Computed values

- Ta(CH3)3Cl2/AlH3(N(CH3)3) thermal ALD process for Al3Ta on Al-terminated Al3Ta(110), doses: 10 Pa for 2 s then 100 Pa for 10 s, with 5 s purges: a mean-field microkinetic model on rev-vdW-DF2 (worse than guessing on published processes) (remark: this model missed its lab check; growth from the precursor alone may be false; the model has no sink for the precursor's carbon, so any that stays limits growth; some by-products' volatility is assumed; saturation is unsure, as dense layers rebuild the surface; no growth of Al3Ta, with solid TaC favoured; that may be false, as this functional puts deposition too far uphill; the co-reactant alone keeps depositing its own metal; not yet steady) net growth per cycle (GPC) of Al at 100 °C 0.00 atoms/nm², net growth per cycle (GPC) of Ta at 100 °C 0.00 atoms/nm²
- thermal ALD of RhAl on Al/Rh-terminated RhAl(110) from [RhCl(PF3)2]2, then Al(CH3)3, doses: 10 Pa for 2 s then 100 Pa for 10 s, with 5 s purges: a mean-field microkinetic model on optB88-vdW//rev-vdW-DF2 (worse than guessing on published processes) (remark: this model missed its lab check; growth from the precursor alone may be false; saturation is unsure, as dense layers rebuild the surface; self-limited growth, with solid C favoured; the cycles swing, perhaps falsely, and their mean is taken) net growth per cycle (GPC) of Al at 300 °C 2.4 atoms/nm², net growth per cycle (GPC) of Rh at 300 °C 2.6 atoms/nm²
- thermal ALD of CoAl on Al/Co-terminated CoAl(110) from Co2(CO)8, then AlCl3, then H2, doses: 10 Pa for 2 s then 100 Pa for 10 s then 100 Pa for 10 s, with 5 s purges: a mean-field microkinetic model on RPBE//rev-vdW-DF2 (worse than guessing on published processes) (remark: this model missed its lab check; growth from the precursor alone may be false; the model has no sink for the precursor's carbon, so any that stays limits growth; unlimited, CVD-like growth from an endless supply of gas, off the film's composition, with solid C favoured) net growth per cycle (GPC) of Al at 100 °C 0.00 atoms/nm², net growth per cycle (GPC) of Co at 100 °C 1600 atoms/nm², net growth per cycle (GPC) of Al at 200 °C 0.033 atoms/nm², net growth per cycle (GPC) of Co at 200 °C 140000 atoms/nm², net growth per cycle (GPC) of Al at 300 °C 0.021 atoms/nm², net growth per cycle (GPC) of Co at 300 °C 170000 atoms/nm²
- thermal ALD of RuAl on Al-terminated RuAl(100) from Ru(dmbd)(CO)3, then Al(N(CH3)2)3, then H2, doses: 10 Pa for 2 s then 100 Pa for 10 s then 100 Pa for 10 s, with 5 s purges, dmbd: 2,3-dimethylbutadiene: a mean-field microkinetic model on rev-vdW-DF2 (worse than guessing on published processes) (remark: this model missed its lab check; growth from the precursor alone may be false; the model has no sink for the precursor's carbon, so any that stays limits growth; no growth of RuAl, with solid C favoured; that may be false, as this functional puts deposition too far uphill) net growth per cycle (GPC) of Al at 100 °C 0.00 atoms/nm², net growth per cycle (GPC) of Ru at 100 °C 0.00 atoms/nm²
- thermal-mode ALD of Al3Ti, step 1 TiBr4, step 2 AlH(CH3)2, on the Al-terminated Al3Ti(110) growth surface, doses: 10 Pa for 2 s then 100 Pa for 10 s, with 5 s purges: a mean-field microkinetic model on r²SCAN+rVV10//rev-vdW-DF2 (worse than guessing on published processes) (remark: this model missed its lab check; saturation is unsure, as dense layers rebuild the surface; the cycles deposit an excess of the co-reactant's metal, off the film's composition, with solid C favoured; the co-reactant alone keeps depositing its own metal; the outcome rests on a by-product's vapour pressure, which is very unsure) net growth per cycle (GPC) of Al at 200 °C 290 atoms/nm², net growth per cycle (GPC) of Ti at 200 °C 2.9 atoms/nm²
- thermal ALD of CuAl2 on Al-terminated θ-CuAl2(001) from Cu(P(CH3)3)Cp, then Al(C2H5)3, doses: 10 Pa for 2 s then 100 Pa for 10 s, with 5 s purges: a mean-field microkinetic model on rev-vdW-DF2 (worse than guessing on published processes) (remark: this model missed its lab check; the precursor already loosens a ligand as it lands; the model has no sink for the precursor's carbon, so any that stays limits growth; saturation is unsure, as dense layers rebuild the surface; growth, off the film's composition, with solid C favoured; the amount may depend on the film's assumed reach; the co-reactant alone keeps depositing its own metal) net growth per cycle (GPC) of Al at 300 °C 1.4 atoms/nm², net growth per cycle (GPC) of Cu at 300 °C 3.0 atoms/nm²
- Sc(acac)3/purge/Al(C2H5)3/purge sequence for thermal Al3Sc ALD on the Al/Sc-terminated Al3Sc(111) substrate, doses: 10 Pa for 2 s then 100 Pa for 10 s, with 5 s purges, acac: acetylacetonate: a mean-field microkinetic model on r²SCAN+rVV10//rev-vdW-DF2 (worse than guessing on published processes) (remark: this model missed its lab check; the model has no sink for the precursor's carbon, so any that stays limits growth; no growth of Al3Sc, with solid C favoured; that may be false, as this functional puts deposition too far uphill; the co-reactant alone keeps depositing its own metal) net growth per cycle (GPC) of Al at 400 °C 0.87 atoms/nm², net growth per cycle (GPC) of Sc at 400 °C 0.00 atoms/nm²
- thermal atomic layer deposition of TiAl on the Al-terminated (110) surface of γ-TiAl by sequential exposure to TiI4 and Al(CH3)3, doses: 10 Pa for 2 s then 100 Pa for 10 s, with 5 s purges: a mean-field microkinetic model on optB88-vdW//rev-vdW-DF2 (worse than guessing on published processes) (remark: this model missed its lab check; saturation is unsure, as dense layers rebuild the surface; no growth of TiAl, with solid TiC favoured; that may be false, as this functional puts deposition too far uphill; not yet steady; the outcome rests on a by-product's vapour pressure, which is very unsure) net growth per cycle (GPC) of Al at 200 °C 0.027 atoms/nm², net growth per cycle (GPC) of Ti at 200 °C 0.080 atoms/nm²
- thermal ALD of IrAl on Al/Ir-terminated IrAl(110) from IrH(PF3)4, then Al(CH3CH(CH2)CH3)3, doses: 10 Pa for 2 s then 100 Pa for 10 s, with 5 s purges: a mean-field microkinetic model on r²SCAN+rVV10//rev-vdW-DF2 (worse than guessing on published processes) (remark: this model missed its lab check; growth from the precursor alone may be false; no growth of IrAl, with solid C favoured; that may be false, as this functional puts deposition too far uphill; the co-reactant alone keeps depositing its own metal; not yet steady) net growth per cycle (GPC) of Al at 400 °C 0.073 atoms/nm², net growth per cycle (GPC) of Ir at 400 °C 0.00 atoms/nm²
- thermal ALD of NiAl on Al/Ni-terminated NiAl(110) from Ni(acac)2, then Al(CH3CH(CH2)CH3)3, doses: 10 Pa for 2 s then 100 Pa for 10 s, with 5 s purges, acac: acetylacetonate: a mean-field microkinetic model on rev-vdW-DF2 (worse than guessing on published processes) (remark: this model missed its lab check; the model has no sink for the precursor's carbon, so any that stays limits growth; no growth of NiAl, with solid C favoured; that may be false, as this functional puts deposition too far uphill; not yet steady) net growth per cycle (GPC) of Al at 100 °C 0.00 atoms/nm², net growth per cycle (GPC) of Ni at 100 °C 0.015 atoms/nm²